First-principles data

crystal	symmetry	functional	result
BeCl5CsK2	I4/mcm	r2SCAN+rVV10	D_calc 2.71 g cm⁻³; E_coh per atom 3.63 eV per atom
MnNa3O4	Pmn2_1	r²SCAN	maximum spin polarization of the current over all directions 0.0 %; maximum altermagnetic spin splitting 0.00 eV; mean altermagnetic band splitting 0.000 eV; energy gain of the most stable altermagnetic configuration over the lowest non-altermagnetic one -1.3 meV per magnetic atom